Task: estimate the r2SCAN result for a Zn atom (bonded to 4 O; 3.23 Å from the defect) at interstitial H (charge -1; as H on metal; nearest metals Zn at 1.7 Å, Zn at 1.7 Å, Zn at 2.6 Å, In at 3.0 Å and Zn at 3.1 Å) in amorphous indium-zinc oxide (1:3 In:Zn) (remark: not checked against measurements; a learned potential made the glass; usually not the lowest form at this charge; includes a lasting rearrangement of the glass; without the cell's charged background, about 0.2 eV higher per unit of positive charge; with the core hole its sign may differ).
Answer: initial-state Zn 1s binding-energy shift (relative to its element's mean in the defect-free film) -0.05 eV and initial-state Zn 1s binding-energy shift (relative to the same atom without the defect) 0.27 eV